DFT results

r²SCAN shifted to the HSE06 gap run on SrMg₂TcN₄ [Pmn2₁] finished: n(0) = 2.54, electronic contribution to the dielectric constant = 6.48, refractive index n (λ = 589 nm) = 2.06, Δn(λ → ∞) = 0.099, refractive-index anisotropy at 589 nm = 0.383, threshold energy for direct absorption of 1 per micrometer = 1.40 eV
r²SCAN shifted to the HSE06 gap run on K₂U₃Te₄O₁₈ [P-1] finished: n(0) = 1.99, electronic contribution to the dielectric constant = 3.95, refractive index n (λ = 589 nm) = 2.04, Δn(λ → ∞) = 0.165, refractive-index anisotropy at 589 nm = 0.159, Abbe number = 23
r²SCAN shifted to the HSE06 gap run on Rb2K2RuO4 [C2/m] finished: n(0) = 1.90, electronic contribution to the dielectric constant = 3.62, refractive index n (λ = 589 nm) = 2.07, Δn(λ → ∞) = 0.304, refractive-index anisotropy at 589 nm = 0.427, threshold energy for direct absorption of 1 per micrometer = 2.13 eV
r²SCAN shifted to the HSE06 gap run on NaLi₂BO₃ [P2₁/c] finished: n(0) = 1.55, electronic contribution to the dielectric constant = 2.40, refractive index n (λ = 589 nm) = 1.56, Δn(λ → ∞) = 0.035, refractive-index anisotropy at 589 nm = 0.037, Abbe number = 66
r²SCAN+U shifted to the HSE06 gap run on Ba₄CaMn₂O₉ [P321] finished: n(0) = 2.08, electronic contribution to the dielectric constant = 4.34, refractive index n (λ = 589 nm) = 2.15, Δn(λ → ∞) = 0.075, refractive-index anisotropy at 589 nm = 0.090, Abbe number = 21
r²SCAN+rVV10 shifted to the HSE06 gap run on Rb₃Se₂S [P-62m] finished: n(0) = 1.85, electronic contribution to the dielectric constant = 3.44, refractive index n (λ = 589 nm) = 1.93, Δn(λ → ∞) = 0.293, refractive-index anisotropy at 589 nm = 0.337, threshold energy for direct absorption of 1 per micrometer = 3.88 eV
r²SCAN+rVV10 shifted to the HSE06 gap run on HfSe₄Br₂Cl₄ [P-1] finished: n(0) = 2.48, electronic contribution to the dielectric constant = 6.14, refractive index n (λ = 589 nm) = 4.15, Δn(λ → ∞) = 0.770, refractive-index anisotropy at 589 nm = 3.377, threshold energy for direct absorption of 1 per micrometer = 2.00 eV
r²SCAN+rVV10 shifted to the HSE06 gap run on Br [Cmce] finished: n(0) = 2.50, electronic contribution to the dielectric constant = 6.26, refractive index n (λ = 589 nm) = 2.87, Δn(λ → ∞) = 1.450, refractive-index anisotropy at 589 nm = 1.988, threshold energy for direct absorption of 1 per micrometer = 2.88 eV